PBEsol+U gives Sn substituting for V in Sc2VAlO6 (R3) (1 in 4) a net spin magnetisation per cell of 7 μ_B and a maximum site-projected spin moment of 2.087 μ_B.
PBEsol gives the (0 1 0) surface plane of monoclinic AgBiSe3Sr (P21/m, no. 11) (film 10.4 angstroms in thickness) an E_surf of 0.52 J m⁻².
PBEsol gives LaGd2Al3F18 (Immm) a ΔH_f of -3.80 eV per atom.
PBEsol gives a thin film exposing the (110) face of MnRhTe (slab thickness of about 11 Å, indexed in the ordered cell, Mn atoms nearest the surface replaced with Ni) a work function of 4.52 eV.
HISS predicts that the (100) surface of RbK2NbO4 (I-42m) (14.8 Å film) has a calculated energy band gap of 4.97 eV.
HISS predicts that a neutral Bi vacancy in a sheet of NiBi2F8 (33-atom cell) (remark: doubtful) has an E_vac − E_CBM of 8.13 eV.
TM gives hexagonal ditantalum nitride (P-31m, no. 162) a near-Fermi-level density of states (DOS, window half-width ≈ 0.4 eV) of 0.367 states/eV per atom.
rev-vdW-DF2 gives a 2D form of monoclinic NbTe4Zr (C2/m, no. 12) (2 layers thick) a work function of 4.73 eV.
PBEsol gives rhombohedral F6GaTi (R-3, no. 148) a near-Fermi-level density of states (DOS, window half-width ≈ 0.4 eV) of 0.480 states/eV per atom, a spin polarization near the Fermi level of 97.44 % and a maximum site-projected spin moment of 0.758 μ_B.
r2SCAN gives the (1 1 0) surface plane of tetragonal Ru3V2Zr (P4/mmm, no. 123) (film 4.2 angstroms in thickness) a work function of 4.33 eV.
mBJ predicts that a Re dopant on a Si site (Re_{Si}) in cubic BaSi2 (barium disilicide) (P4332, no. 212) (1-in-16 replacement) (remark: doubtful: the moment doesn't fit the electron count, so bands are partly filled on this k-mesh) has a net spin magnetisation per cell of 0.711 μ_B and a maximum site-projected spin moment of 0.283 μ_B.
HISS gives a neutral vacant Zr site (Va_{Zr}) (next to 4 S and 2 Se) in a sheet of S2Se4Zr3 (27-atom host supercell) (remark: doubtful) an E_vac − E_CBM of 4.55 eV.
r2SCAN gives the (100) surface of HfNb2N (P4/nmm) (8.1 Å film) a near-Fermi-level density of states (DOS, window half-width ≈ 0.2 eV) of 0.714 states/eV per atom.
r2SCAN predicts that a Li dopant on a Mg site (Li_{Mg}) in hexagonal GaMg2 (P63/mmc, no. 194) (1-in-36 replacement) (remark: doubtful) has a substitution energy of -0.19 eV.
HSE06 predicts that tetragonal Al5Ir4Nb (P4/mmm, no. 123) (remark: doubtful: it includes the strain energy of another functional's geometry) has a ΔH_f of -1.02 eV per atom.
LDA predicts that a neutral Mn-on-As antisite defect (Mn_{As}) in tetragonal AsCsMn (P4/nmm, no. 129) (24-atom supercell, referenced to the pure elements) (remark: doubtful: it includes the strain energy of another functional's geometry) has a ΔE_f of 4.68 eV.
HSE06 gives a neutral vacant Ca site (Va_{Ca}) in monoclinic Ca2InO6Os (P21/c, no. 14) (40-atom supercell, referenced to the pure elements) (remark: not the ground state; doubtful: it includes the strain energy of another functional's geometry) a ΔE_f of 7.78 eV.
r2SCAN gives orthorhombic AsCu6SbSe8 (Amm2, no. 38) a volume of 22.3 Å³ per atom.
r2SCAN predicts that a neutral vacant In site (Va_{In}) (site 5 of 8) in monoclinic AsIn8N7 (Pm, no. 6) (32-atom supercell, referenced to the pure elements) (remark: doubtful: the cell, or its vacuum, may be too small for this result) has a ΔE_f of 4.94 eV.
r2SCAN gives the (100) surface of Fe8Si (I4/mmm) (10.9 Å film) a magnetic moment per atom of 2.26 μB per atom.
BEEF-vdW gives Rb2CaSn2Se4 (C2/m) (remark: doubtful: it includes the strain energy of another functional's geometry) a ΔH_f of -1.09 eV per atom.
vdW-DF predicts that SrPdSi (P213) (remark: doubtful: it includes the strain energy of another functional's geometry) has a ΔH_f of -0.77 eV per atom.
r2SCAN+rVV10 gives hexagonal Ga3Hf3NiRh2 (P-62m, no. 189) a volume of 16.0 Å³ per atom.
HSE06 gives monoclinic AlS2Sc4Se (P2/m, no. 10) a volume of 19.3 Å³ per atom.
r2SCAN gives Hg substituting for Ga (site 1 of 2) in monoclinic Ga2S3 (Cc) (1 in 16) a substitution energy of 2.60 eV.
r2SCAN predicts that monoclinic Al4C4Ta7Zr (Cm, no. 8) has an avg. distance from Ta to its 3 NNs of 2.177 angstrom and an avg. distance from Zr to its 3 NNs of 2.262 angstrom.
r2SCAN+SOC gives orthorhombic Al2C3Th2 (Pnnm, no. 58) a calculated energy band gap of 0.00 eV.
HSE06 gives the (0 1 0) surface plane of monoclinic S3Zr2 (C2/m, no. 12) (film 21.4 angstroms in thickness) a near-Fermi-level density of states (DOS, window half-width ≈ 0.2 eV) of 0.286 states/eV per atom.
LDA predicts that a sheet of LiSnBr3 has an E_vac − E_CBM of 4.02 eV.
SOGGA gives Te substituting for Si in diamond cubic Si (Fd-3m) (1 in 54) (remark: doubtful: the moment doesn't fit the electron count, so bands are partly filled on this k-mesh) a net spin magnetisation per cell of 0.996 μ_B and a maximum site-projected spin moment of 0.026 μ_B.
LDA gives the (1 1 0) surface plane of tetragonal Au2Yb (I4/mmm, no. 139) (film 12.9 angstroms in thickness) (remark: 4f levels left out) a calculated energy band gap of 0.00 eV.
r2SCAN predicts that a neutral Mg vacancy in MgPd2Cu (P4/mmm) (32-atom cell) has a near-Fermi-level density of states (DOS, window half-width ≈ 0.4 eV) of 0.263 states/eV per atom.